With r2SCAN, we obtain for ScAlB4 in Cmmm, no. 65 (spin-orbit: if heavy) an electrical resistivity of a square nanowire 8 nm wide at room temperature (r2SCAN, with any SOC correction) of 16.7 μΩ-cm.